FeIr2Pt (I-4m2); r²SCAN; imaginary part of the interband dielectric function at 0.5 eV: 101; imaginary part of the interband dielectric function at 0.75 eV: 77; imaginary part of the interband dielectric function at 1 eV: 63; imaginary part of the interband dielectric function at 1.25 eV: 50; imaginary part of the interband dielectric function at 1.5 eV: 48; imaginary part of the interband dielectric function at 2 eV: 45
clathrate-I silicon; r²SCAN; G: 49.9 GPa; Young's modulus (Y): 125 GPa; Poisson ratio: 0.25; density: 2.03 g cm⁻³; inverse volume compressibility: 82.2 GPa; elastic anisotropy (universal index): 0.02; vs experiment: Si (Fd-3m): shear modulus = 66.2 GPa, Young's modulus = 170 GPa (single crystal, bulk value), Poisson's ratio = 0.22 (polycrystal, polysilicon), density = 2.3 g/cm³ (298 K, rounded value); Si (diamond, Fd-3m): bulk modulus = 97.9 GPa (isothermal)
VPd5Al (P4/mmm); r²SCAN; Al quadrupolar coupling magnitude: 1.92 MHz; highest Al NQR frequency: 0.576 MHz
Al3Sc12Ti (P4/mmm); r²SCAN; electron occupation of the 3d subshell per scandium atom: 1.9; normalized first moment of the occupied Sc 3d projected density of states about E_F: -1.02 eV; electron occupation of the 3d subshell per titanium atom: 2.8; normalized first moment of the occupied Ti 3d projected density of states about E_F: -0.78 eV; electron occupation of the 3p subshell per aluminum atom: 2.8; normalized first moment of the occupied Al 3p projected density of states about E_F: -1.82 eV
NaAgTiCl6 (P312); r²SCAN+rVV10; average partial charge on sodium by Bader partitioning: 0.89 e; average partial charge on silver by Bader partitioning: 0.66 e; average partial charge on titanium by Bader partitioning: 2.11 e; average partial charge on chlorine by Bader partitioning: -0.61 e
Be3Ta (R-3m); r²SCAN; absorption cross section per unit volume of a small sphere in water from 400 to 700 nm: 13 μm²/μm³; absorption cross section per unit volume of a small sphere in water from 700 to 1350 nm: 4.7 μm²/μm³
Rb2Ca2UO6 (C2/m); r²SCAN; first-neighbor distance r(U–O): 2.09 Å; first-neighbor distance r(Ca–O): 2.35 Å; first-neighbor distance r(Rb–O): 2.90 Å
OTa6 (C2/m); r²SCAN; real part of the dielectric function at 633 nm: 1.5; optical dielectric constant (imaginary part, 633 nm): 24
Y3Zn2 (P4/mmm); r²SCAN; Drude plasma energy ħΩ_p: 2.57 eV; rms band velocity at the Fermi level: 2.47 ×10⁵ m/s; ρ_0 × λ: 20.9 ×10⁻¹⁶ Ω m²; lowest Drude plasma frequency: 1.52 eV; plasma frequency along the direction where it is highest: 2.96 eV; ρλ product along the best axis: 16.5 ×10⁻¹⁶ Ω m²
PSi6V10 (P-31m); r²SCAN; saturation magnetisation μ_0M_s: 0.055 T; DOS spin polarization at E_F: -12 %
Be2Na2O9Si3 (Pnma); r²SCAN shifted to the HSE06 gap; refractive index at 589 nm for light polarized along a: 1.53; refractive index along the b axis at 589 nm: 1.55; real part of the refractive index for E ∥ c at 589 nm: 1.53
F6Na2Y (P-62m); r²SCAN; first-neighbor distance r(Y–F): 2.26 Å; first-neighbor distance r(Na–F): 2.28 Å